Computed values

Q: What does PBEsol ΔSCF on r2SCAN+rVV10 geometries give for a Si atom (in C4H12NSi; bonded to 2 H and N, and to O of the surface) of reacted SiH2(NEt2)2 (split into C4H12NSi (on O) and C4H10N (on Si)) on dehydrated amorphous SiO2 with strained, exposed Si sites and 1.4 free OH/nm² (adsorption density 0.69 nm⁻²) (remark: its lab check passed, but had no case like this; one small patch, and a learned potential made the glass; the surface is metastable, as it has a lower form; other products may be lower)?
A: The core-level Si 2p3/2 binding energy (from the vacuum level of the adsorbate-free surface, calibrated to one measured line) is 107.11 eV and the core-level Si 2p3/2 binding-energy shift (relative to the substrate's own line) is -1.46 eV.

Q: What does scalar-relativistic r2SCAN give for a neutral Ge atom interacting with a neutral Xe atom in vacuum (lowest-energy state found, μ > 0 for Xe(δ+) polarity)?
A: The dipole moment (0.3 Å apart) is -0.06 D, the dipole moment (0.35 Å apart) is 0.11 D, the dipole moment (0.4 Å apart) is 0.27 D, the dipole moment (0.45 Å apart) is -0.52 D, the dipole moment (0.5 Å apart) is -2.61 D and the dipole moment (0.6 Å apart) is 0.91 D.

Task: estimate the DD-r2SCAN result for the complex formed by the oxygen self-interstitial and the oxygen self-interstitial in IGZO (space group P2/m, No. 10) (cation-ordered structure, lowest-energy configuration for each charge state) (remark: the pair may not be bound; not checked against measurements).
Answer: relaxation volume (charge 0) 18.2 Å³, slope of the formation energy with tensile biaxial strain in the (001) plane (charge 0) -310 meV/% and slope of the formation energy with tensile strain under uniaxial stress along [100] (charge 0) -61 meV/%

Task: estimate the RPBE on r2SCAN geometries result for Ge on Ru's site at the top of the slip by 1/3[1-100] on (0001) in Ru (space group P63/mmc) (remark: not checked against measurements; the reference site may not be converged).
Answer: segregation energy (on the site nearest the fault plane, negative if bound) -0.576 eV

Q: What does harmonic transition-state theory on rev-vdW-DF2 give for loss of one I atom from adsorbed AlH3I to the surface, forming AlH3* and I*, on Al-terminated Al3Ta(110) (remark: this method missed its lab check on barriers)?
A: The log10 of the forward rate constant in s⁻¹ (200 °C) is 11.7, the log10 of the forward rate constant in s⁻¹ (300 °C) is 11.9, the log10 of the forward rate constant in s⁻¹ (400 °C) is 12.1 and the log10 of the backward rate constant in s⁻¹ (300 °C, per site at unit coverages) is 10.9.

Task: estimate the transition-state theory on r2SCAN+rVV10 result for H2O adsorbed on a full inhibitor layer of aniline (bound by aniline + OH* → C6H6N* + H2O; 2.7 per nm²) on OH-terminated a-MoO3 (4.1 OH/nm²) as a model for molybdenum native oxide (1.46 nm² periodic slab, gas held at 10 Pa) (remark: this method missed its lab check on layers' densities and losses; one patch of a glass that a learned potential made).
Answer: log10 of the equilibrium fractional coverage by the intact molecule, ignoring reactions (250 °C) -6.7

Task: estimate the PBE0-D3(BJ)/SMD//B3LYP-D4 result for the aqueous cleavage of the Ge-Ge bond of Ge(OGeH3)3-GeH3 (a cluster model of germanium under its native oxide) by water (3 further explicit waters, in pure water, associative path) (remark: this method missed its lab check; in ωB97M-V/SMD it lies below a neighboring minimum, so is no barrier from that side).
Answer: Gibbs energy of the first transition state relative to the separated reactants (Ge-O forms and 2 H transfers, 25 °C) 79.9 kJ/mol

Task: estimate the rev-vdW-DF2 result for the band of the bend of SiH bonded to three Si (4 modes per cell) at the reacting site before the step GeH3* → GeH* + H2(g) (at two bonded surface atoms (Si-GeH3 and Si-H)) on otherwise H-passivated (110) surface of Si (1.3 nm² surface cell).
Answer: harmonic wavenumber (intensity-weighted mean) 611 cm-1